We ran B3LYP-D4/C-PCM with no outer waters on [Co(SO4)(H2O)5]+ (solvent: water) (octahedral, singlet, ligand bound by 1 sulfuryl O; ligand, in any protonation state: sulfate) and found that its bond distance d(O–H) for the H with the most positive atomic charge is 0.975 angstrom, its zero-point energy correction is 392.1 kJ/mol and its coordination number of Co is 6.

We ran B3LYP-D4/C-PCM with no outer waters on the dication [Ga(C3H5O3)(H2O)4]²⁺ in water (octahedral, singlet, ligand bound by 1 alcohol OH and 1 carboxyl O, protonated at coordinated alcohol O; ligand, in any protonation state: L-lactate) and found that its bond distance d(O–H) for the H with the most positive atomic charge is 0.975 angstrom, its zero-point energy correction is 488.4 kJ/mol and its coordination number of Ga is 6.

When [Fe(NH3)2(OH)(H2O)2]+ (solvent: water) (trigonal bipyramidal, quintet) is calculated with B3LYP-D4/C-PCM with no outer waters, the bond distance d(O–H) for the H with the most positive atomic charge is 0.971 angstrom, the zero-point energy correction is 355.5 kJ/mol and the coordination number of Fe is 5.

When aqueous [Zn(C7H6N2)(H2O)5]²⁺ (octahedral, singlet, ligand bound by 1 ring N, protonated at ring N; ligand, in any protonation state: benzimidazole) is calculated with B3LYP-D4/C-PCM with no outer waters, the bond distance d(O–H) for the H with the most positive atomic charge is 0.971 angstrom, the zero-point energy correction is 637.3 kJ/mol and the coordination number of Zn is 6.